Calculated properties

PBE predicts that trigonal CoPd3Ag5Sn3 in P3m1, No. 156 (remark: doubtful: it includes the strain energy of another functional's geometry) has an excess enthalpy over a mechanical mixture of P3m1 Co4Ag5Sn3 and P3m1 Pd4Ag5Sn3 of 16.13 meV per atom.
SevenNet-l3i5 (machine-learned potential) predicts that cubic Ag3Pt in Pm-3m, No. 221 has a Voigt–Reuss–Hill shear modulus of 39.71 GPa, a polycrystalline Young's modulus (Hill) of 107.7 GPa, a mixing enthalpy (reference states: Ag and Pt, both in space group Fm-3m) of 12.66 meV per atom, a Poisson's ratio (Hill) of 0.355, a polycrystalline longitudinal elastic wave velocity vl of 3.769 km/s and an isotropic aggregate VS of 1.785 km/s.
PBEsol predicts that a (110) thin film of PdSn4 (thickness ≈ 8 Å, Al substituted for the outermost Sn) has a work function φ of 4.42 eV.
PBEsol gives A15 Ta3Sb a density of states within about 0.4 eV of the Fermi energy of 0.475 states/eV per atom.